Computed values

* Sr3Sc4O9 (R3), Ca substituting for Sc (site 2 of 4), 1 in 8: EV93 total spin magnetic moment of the cell 1.008 μB, maximum site-projected spin moment 0.201 μB
* HfTiTa<sub>2</sub>Se<sub>8</sub> (P-1, triclinic): mBEEF (remark: doubtful: it includes the strain energy of another functional's geometry) formation energy per atom -1.0 eV atom⁻¹
* LaCoO3 (Pnma), (100) surface, 8.0 Å film: DFT (PBEsol) (remark: doubtful) E<sub>vac</sub> − E<sub>F</sub> 4.9 eV
* USeTe (Pnma), (110) surface, 7.3 Å film: DFT (PBEsol) E<sub>vac</sub> − E<sub>F</sub> 4.3 eV